DFT results

Task: estimate the r2SCAN result for CaMg2Pd2 (I4/mmm).
Answer: 3d-projected local density of states at the Fermi level per eV per calcium atom 0.27 and 4d-projected local density of states at the Fermi level per eV per palladium atom 0.11

Task: estimate the r2SCAN result for BaPd6As2 (P4/mmm, tetragonal).
Answer: 5d-projected local density of states at the Fermi level per eV per barium atom 0.45, 4d-projected local density of states at the Fermi level per eV per palladium atom 0.58, 4s-projected local density of states at the Fermi level per eV per arsenic atom 0.036 and 4p-projected local density of states at the Fermi level per eV per arsenic atom 0.66

Task: estimate the r2SCAN result for Mn4Pt15Ga (P4/mmm, tetragonal).
Answer: 3d-projected local density of states at the Fermi level per eV per manganese atom 0.21, 5d-projected local density of states at the Fermi level per eV per platinum atom 0.80, 4s-projected local density of states at the Fermi level per eV per gallium atom 0.13 and 4p-projected local density of states at the Fermi level per eV per gallium atom 0.097

Task: estimate the r2SCAN result for blue gold (AuIn2).
Answer: 5d-projected local density of states at the Fermi level per eV per gold atom 0.076, 5s-projected local density of states at the Fermi level per eV per indium atom 0.12 and 5p-projected local density of states at the Fermi level per eV per indium atom 0.29

Task: estimate the r2SCAN result for Fe6Pd12Au (R-3, rhombohedral).
Answer: 3d-projected local density of states at the Fermi level per eV per iron atom 0.92, 4d-projected local density of states at the Fermi level per eV per palladium atom 0.29 and 5d-projected local density of states at the Fermi level per eV per gold atom 0.17

Q: What does r2SCAN give for Eu2PdSi3 (P6/mmm)?
A: The 5d-projected local density of states at the Fermi level per eV per europium atom is 0.30, the 4f-projected local density of states at the Fermi level per eV per europium atom is 1.46, the 4d-projected local density of states at the Fermi level per eV per palladium atom is 0.15 and the 3p-projected local density of states at the Fermi level per eV per silicon atom is 0.23.

Task: estimate the r2SCAN result for Y2CuAu3Si4 (P-4m2, tetragonal).
Answer: 4d-projected local density of states at the Fermi level per eV per yttrium atom 0.35, 3d-projected local density of states at the Fermi level per eV per copper atom 0.096, 5d-projected local density of states at the Fermi level per eV per gold atom 0.092 and 3p-projected local density of states at the Fermi level per eV per silicon atom 0.24

Q: What does r2SCAN give for La3CoAl3Sn2 (P-62m)?
A: The 5d-projected local density of states at the Fermi level per eV per lanthanum atom is 0.57, the 4f-projected local density of states at the Fermi level per eV per lanthanum atom is 0.048, the 3d-projected local density of states at the Fermi level per eV per cobalt atom is 0.65, the 3p-projected local density of states at the Fermi level per eV per aluminum atom is 0.18, the 5s-projected local density of states at the Fermi level per eV per tin atom is 0.012 and the 5p-projected local density of states at the Fermi level per eV per tin atom is 0.18.